Calculated properties

GGA-PBEsol gives Hg4S3Se (P-4m2) an elastic tensor component C44 of 22.37 GPa, a Poisson's ratio (Voigt–Reuss–Hill average) of 0.381, a longitudinal sound speed in the polycrystalline material of 3.178 km/s, an isotropic aggregate VS of 1.394 km/s and a Debye characteristic temperature from elastic data of 157.4 K.